Compound & Symmetry & Case & Theory & Result \\
\hline
Cd$_6$S$_5$Te & R3, #146 & +1% uniaxial strain along [1-100] & Stillinger-Weber (force field) & strain energy E$_s$ 0.751 meV atom⁻¹; stress along the uniaxial loading direction (positive for tension) 0.917 GPa \\
theta-tantalum nitride & P$\bar{6}$m2, #187 & -3.6% biaxial strain in the (10-10) plane & HSE06 & strain energy E$_s$ 82.04 meV atom⁻¹; avg. in-plane stress (+ = tension) -36.38 GPa \\
Fe4Co2SiGe & P-4m2 & +6.75% shear strain between [001] and [100] & PET-OMat-S (machine-learned potential) & strain energy E$_s$ 21.37 meV atom⁻¹; shear stress 8.984 GPa \\
Mn$_3$Fe$_3$Co$_2$Ni$_2$ & P4mm, #99 & -2.25% biaxial strain in the (001) plane, other dimensions held & MEAM (force field) & strain energy E$_s$ 14.87 meV atom⁻¹; avg. in-plane stress (+ = tension) -9.631 GPa \\
BaMg$_2$Si$_2$O$_7$ & C2/c, #15 & +1.5% biaxial strain in the (001) plane & PBEsol & strain energy E$_s$ 1.420 meV atom⁻¹; avg. in-plane stress (+ = tension) 1.115 GPa \\
La$_4$Ir$_3$Zn & Pmm2, #25 & +4.5% uniaxial strain along [100], other dimensions held & PET-MAD-S 1.6 (machine-learned potential) & strain energy E$_s$ 12.88 meV atom⁻¹; stress along the uniaxial loading direction (positive for tension) 3.683 GPa \\
Au$_3$Cu$_2$ & P$\bar{3}$m1, #164 & +1.2% uniaxial strain along [11-20] & MACE-MPA-0 (machine-learned potential) & strain energy E$_s$ -0.277 meV atom⁻¹; stress along the uniaxial loading direction (positive for tension) -0.318 GPa \\
Ga$_6$AsP$_5$ & C222, #21 & +1.6% uniaxial strain along [010], other dimensions held & PET-OMat-S (machine-learned potential) & strain energy E$_s$ 1.938 meV atom⁻¹; stress along the uniaxial loading direction (positive for tension) 1.821 GPa \\
YAlCO & R$\bar{3}$m, #166 & -1.6% uniaxial strain along [11-20] & SevenNet-l3i5 (machine-learned potential) & strain energy E$_s$ 2.565 meV atom⁻¹; stress along the uniaxial loading direction (positive for tension) -3.818 GPa \\
Ca$_3$Zn$_2$Ga & P$\bar{3}$m1, #164 & -0.5% biaxial strain in the (10-10) plane & MACE-MPA-0 (machine-learned potential) & strain energy E$_s$ 0.281 meV atom⁻¹; avg. in-plane stress (+ = tension) -0.363 GPa \\
ZnN$_2$O$_6$ & Pa$\bar{3}$, #205 & -1.6% uniaxial strain along [110] & PET-OMat-S+D3(BJ) (machine-learned potential) & strain energy E$_s$ 0.311 meV atom⁻¹; stress along the uniaxial loading direction (positive for tension) -0.543 GPa \\
CaMgSb & I4/mmm, #139 & -2% uniaxial strain along [001] & PET-OMat-S (machine-learned potential) & strain energy E$_s$ 3.023 meV atom⁻¹; stress along the uniaxial loading direction (positive for tension) -1.817 GPa \\
4H-Ag & P63/mmc & -1% uniaxial strain along [11-20] & MACE-MPA-0 (machine-learned potential) & strain energy E$_s$ 0.453 meV atom⁻¹; stress along the uniaxial loading direction (positive for tension) -0.825 GPa \\
ordered In$_{0.5}$Ga$_{0.5}$P & P3m1, #156 & -4.5% biaxial strain in the (0001) plane & r²SCAN & strain energy E$_s$ 54.02 meV atom⁻¹; avg. in-plane stress (+ = tension) -8.835 GPa \\
Cd2HgZnTe4 & Cm & +1.5% shear strain between [001] and [010] & PET-MAD-S 1.6 (machine-learned potential) & strain energy E$_s$ 0.310 meV atom⁻¹; shear stress 0.223 GPa \\
CsScH2P2O8 & P21/c & +3% uniaxial strain along [100] & r²SCAN & strain energy E$_s$ 3.232 meV atom⁻¹; stress along the uniaxial loading direction (positive for tension) 2.737 GPa \\
Pb5MgSe3Te3 & P3m1 & -4.5% biaxial strain in the (11-20) plane & PET-OMat-S (machine-learned potential) & strain energy E$_s$ 28.10 meV atom⁻¹; avg. in-plane stress (+ = tension) -3.461 GPa \\
L12 TiPd3 & Pm-3m & +2.4% biaxial strain in the (111) plane, other dimensions held & PBEsol & strain energy E$_s$ 23.38 meV atom⁻¹; avg. in-plane stress (+ = tension) 10.31 GPa \\
HfTi4MoSi4 & P4/m & -2.4% uniaxial strain along [110] & MACE-MPA-0 (machine-learned potential) & strain energy E$_s$ 6.771 meV atom⁻¹; stress along the uniaxial loading direction (positive for tension) -5.856 GPa \\
ordered Ga$_{0.5}$Al$_{0.5}$P & P3m1, #156 & -2% biaxial strain in the (0001) plane & PET-MAD-S 1.6 (machine-learned potential) & strain energy E$_s$ 10.06 meV atom⁻¹; avg. in-plane stress (+ = tension) -4.077 GPa \\
Pt$_2$Al & Pnma, #62 & +1.5% biaxial strain in the (100) plane, other dimensions held & MEAM (force field) & strain energy E$_s$ 10.26 meV atom⁻¹; avg. in-plane stress (+ = tension) 7.334 GPa \\
ordered K$_2$LiAl$_{0.5}$Ga$_{0.5}$P$_2$ & I222, #23 & -0.75% biaxial strain in the (001) plane & r²SCAN & strain energy E$_s$ 0.612 meV atom⁻¹; avg. in-plane stress (+ = tension) -0.508 GPa \\
corundum-type Ti2O3 & R-3c & +1.5% uniaxial strain along [1-100] & PET-OMat-S (machine-learned potential) & strain energy E$_s$ 1.308 meV atom⁻¹; stress along the uniaxial loading direction (positive for tension) 2.597 GPa \\
C$_{18}$H$_{14}$O$_2$Se$_2$ & P$\bar{1}$, #2 & +3% biaxial strain in the (001) plane & r2SCAN+D4 & strain energy E$_s$ 0.864 meV atom⁻¹; avg. in-plane stress (+ = tension) 0.376 GPa \\
Y2RePt3Si4 & P-4m2 & +3% biaxial strain in the (001) plane & PET-MAD-S 1.6 (machine-learned potential) & strain energy E$_s$ 15.18 meV atom⁻¹; avg. in-plane stress (+ = tension) 4.923 GPa \\
W$_4$Ta$_3$Mo$_9$ & Pm$\bar{3}$m, #221 & +1.6% biaxial strain in the (110) plane & PET-OMAD-S (machine-learned potential) & strain energy E$_s$ 9.137 meV atom⁻¹; avg. in-plane stress (+ = tension) 5.653 GPa \\
ordered Ta$_{0.5}$Nb$_{0.5}$N & Imm2, #44 & -3% biaxial strain in the (001) plane & PET-OMAD-S+D3(BJ) (machine-learned potential) & strain energy E$_s$ 49.33 meV atom⁻¹; avg. in-plane stress (+ = tension) -26.29 GPa \\
ordered Mg$_{0.25}$Hg$_{0.75}$S & R3m, #160 & +2.4% biaxial strain in the (0001) plane & r²SCAN & strain energy E$_s$ 8.501 meV atom⁻¹; avg. in-plane stress (+ = tension) 2.273 GPa \\
Mg$_2$Zr$_2$Mn & I4/mmm, #139 & -1% uniaxial strain along [110] & CHGNet 0.3.0 (machine-learned potential) & strain energy E$_s$ 0.326 meV atom⁻¹; stress along the uniaxial loading direction (positive for tension) -0.496 GPa \\
ordered In$_{0.5}$Ga$_{0.5}$Bi & I$\bar{4}$2d, #122 & +1.2% biaxial strain in the (001) plane & PET-OMAD-S (machine-learned potential) & strain energy E$_s$ 1.286 meV atom⁻¹; avg. in-plane stress (+ = tension) 0.502 GPa \\
Ti$_2$Sn & P6$_3$/mmc, #194 & +3% uniaxial strain along [11-20], other dimensions held & HISS & strain energy E$_s$ 12.17 meV atom⁻¹; stress along the uniaxial loading direction (positive for tension) 7.020 GPa \\
Ag$_6$GeSO$_8$ & I4$_1$/amd, #141 & +0.5% biaxial strain in the (001) plane & MS-PBEl & strain energy E$_s$ 0.063 meV atom⁻¹; avg. in-plane stress (+ = tension) 0.356 GPa \\